Relaxed structures from a DFT study of atomic I adsorbed on Ir(111) precovered with 3.1 acac per nm²

They can include metastable forms and reference structures, such as a clean host or a free molecule. Learned potentials proposed many of the starting structures, and made any amorphous part.

A slab (C25H35Ir150O10), relaxed in rev-vdW-DF2 with the first 100 atoms held:
220
Lattice="13.643 0 0 -6.8215 11.8152 0 0 0 30" pbc="T T F"
Ir 1.364 0.788 6
Ir 4.093 0.788 6
Ir 6.821 0.788 6
Ir 9.55 0.788 6
Ir 12.279 0.788 6
Ir 0 3.151 6
Ir 2.729 3.151 6
Ir 5.457 3.151 6
Ir 8.186 3.151 6
Ir 10.914 3.151 6
Ir -1.364 5.514 6
Ir 1.364 5.514 6
Ir 4.093 5.514 6
Ir 6.822 5.514 6
Ir 9.55 5.514 6
Ir -2.729 7.877 6
Ir 0 7.877 6
Ir 2.729 7.877 6
Ir 5.457 7.877 6
Ir 8.186 7.877 6
Ir -4.093 10.24 6
Ir -1.364 10.24 6
Ir 1.364 10.24 6
Ir 4.093 10.24 6
Ir 6.822 10.24 6
Ir 0 0 8.228
Ir 2.729 0 8.228
Ir 5.457 0 8.228
Ir 8.186 0 8.228
Ir 10.914 0 8.228
Ir -1.364 2.363 8.228
Ir 1.364 2.363 8.228
Ir 4.093 2.363 8.228
Ir 6.822 2.363 8.228
Ir 9.55 2.363 8.228
Ir -2.729 4.726 8.228
Ir 0 4.726 8.228
Ir 2.729 4.726 8.228
Ir 5.457 4.726 8.228
Ir 8.186 4.726 8.228
Ir -4.093 7.089 8.228
Ir -1.364 7.089 8.228
Ir 1.364 7.089 8.228
Ir 4.093 7.089 8.228
Ir 6.821 7.089 8.228
Ir -5.457 9.452 8.228
Ir -2.729 9.452 8.228
Ir 0 9.452 8.228
Ir 2.729 9.452 8.228
Ir 5.457 9.452 8.228
Ir 0 1.575 10.456
Ir 2.729 1.575 10.456
Ir 5.457 1.575 10.456
Ir 8.186 1.575 10.456
Ir 10.914 1.575 10.456
Ir -1.364 3.938 10.456
Ir 1.364 3.938 10.456
Ir 4.093 3.938 10.456
Ir 6.822 3.938 10.456
Ir 9.55 3.938 10.456
Ir -2.729 6.301 10.456
Ir 0 6.301 10.456
Ir 2.729 6.301 10.456
Ir 5.457 6.301 10.456
Ir 8.186 6.301 10.456
Ir -4.093 8.665 10.456
Ir -1.364 8.665 10.456
Ir 1.364 8.665 10.456
Ir 4.093 8.665 10.456
Ir 6.821 8.665 10.456
Ir -5.457 11.027 10.456
Ir -2.729 11.027 10.456
Ir 0 11.027 10.456
Ir 2.729 11.027 10.456
Ir 5.457 11.027 10.456
Ir 1.364 0.788 12.684
Ir 4.093 0.788 12.684
Ir 6.821 0.788 12.684
Ir 9.55 0.788 12.684
Ir 12.279 0.788 12.684
Ir 0 3.151 12.684
Ir 2.729 3.151 12.684
Ir 5.457 3.151 12.684
Ir 8.186 3.151 12.684
Ir 10.914 3.151 12.684
Ir -1.364 5.514 12.684
Ir 1.364 5.514 12.684
Ir 4.093 5.514 12.684
Ir 6.822 5.514 12.684
Ir 9.55 5.514 12.684
Ir -2.729 7.877 12.684
Ir 0 7.877 12.684
Ir 2.729 7.877 12.684
Ir 5.457 7.877 12.684
Ir 8.186 7.877 12.684
Ir -4.093 10.24 12.684
Ir -1.364 10.24 12.684
Ir 1.364 10.24 12.684
Ir 4.093 10.24 12.684
Ir 6.822 10.24 12.684
Ir 0.008 0.006 14.868
Ir 2.734 0.002 14.885
Ir 5.451 -0.001 14.93
Ir 10.905 0.001 14.883
Ir 6.826 2.347 14.949
Ir 1.376 2.391 14.924
Ir 4.101 2.371 14.911
Ir 9.544 2.359 14.901
Ir 12.267 2.373 14.903
Ir -0.013 4.717 14.915
Ir 2.737 4.742 14.943
Ir 5.471 4.73 14.941
Ir 10.907 4.718 14.896
Ir -1.375 7.099 14.887
Ir 1.365 7.083 14.893
Ir 4.101 7.097 14.926
Ir 6.825 7.103 14.907
Ir 9.527 7.097 14.932
Ir -0.011 9.435 14.938
Ir 2.718 9.434 14.917
Ir -5.451 9.45 14.902
Ir -2.738 9.456 14.901
Ir 5.458 9.452 14.899
Ir 1.333 11.801 14.928
Ir 8.175 4.739 14.957
Ir -2.728 6.284 17.027
Ir 2.726 10.994 17.046
Ir 5.473 11.076 17.04
Ir 8.195 1.504 17.094
Ir -0.006 1.551 17.065
Ir 2.7 1.554 17.084
Ir -1.37 3.895 17.111
Ir 1.352 3.921 17.121
Ir 6.82 3.921 17.12
Ir 9.571 3.936 17.124
Ir 4.089 3.962 17.094
Ir -0.017 6.278 17.07
Ir 2.803 6.325 17.099
Ir -1.365 8.587 17.073
Ir 4.105 8.694 17.102
Ir 6.835 8.727 17.122
Ir -2.757 11.042 17.121
Ir -0.007 10.98 17.137
Ir -5.468 11.053 17.058
Ir 10.9 1.532 17.177
Ir 5.427 1.575 17.154
Ir 5.523 6.342 17.18
Ir 8.21 6.301 17.16
Ir 1.366 8.598 17.215
Ir -4.066 8.704 17.216
O 8.756 1.306 19.044
O -1.891 8.33 19.04
C 10.026 1.872 19.109
O 7.67 6.261 19.111
C 0.315 6.449 19.115
O 2.653 6.747 19.064
C -3.09 9.035 19.146
C -2.72 10.541 19.15
C 9.826 3.398 19.186
O 6.857 3.639 19.218
O 3.871 3.807 19.191
O -1.544 4.129 19.236
O 1.196 4.185 19.206
C 6.381 6.766 19.152
C 1.476 7.467 19.159
C 6.521 8.321 19.168
O 4.241 9.03 19.193
O -0.294 10.836 19.241
C 5.252 1.849 19.259
C 3.989 2.591 19.554
H -0.577 6.862 19.605
H 8.888 3.641 19.697
C 10.909 4.206 19.683
H 7.422 8.564 19.737
C 5.373 9.002 19.744
H -3.493 11.1 19.701
H 5.207 0.904 19.804
C 6.362 2.659 19.815
C 0.736 5.191 19.788
C -1.393 10.692 19.828
H 10.863 0.155 20.089
H -4.388 7.599 20.131
C 10.831 1.243 20.234
H 2.137 9.274 20.176
H 11.86 1.631 20.253
H 5.509 5.135 20.284
C 5.587 6.223 20.328
H 4.567 6.633 20.328
C 1.463 8.424 20.337
C -3.894 8.557 20.341
H 2.016 2.407 20.368
H 0.445 8.792 20.496
C 3.036 2.081 20.6
H -4.655 9.303 20.613
H 3.078 0.99 20.698
C 10.654 5.14 20.83
H 9.616 5.497 20.793
H -2.296 5.991 20.811
H 6.144 10.57 20.947
C 5.509 9.676 21.077
H 7.41 1.417 21.16
H 10.342 1.457 21.206
C 6.839 2.36 21.204
H 1.796 7.883 21.244
H -3.226 8.421 21.212
C 0.724 5.129 21.29
H 6.105 6.503 21.267
C -1.336 10.618 21.332
H 4.53 9.987 21.464
H 3.324 2.527 21.573
H 7.495 3.16 21.571
H 0.51 4.107 21.631
H 1.734 5.408 21.639
H -1.463 9.566 21.635
H 0.003 5.835 21.721
H -0.366 10.974 21.701
H 10.791 4.585 21.776
H 6.016 9.015 21.796
H -2.159 11.187 21.79
H 5.989 2.217 21.89
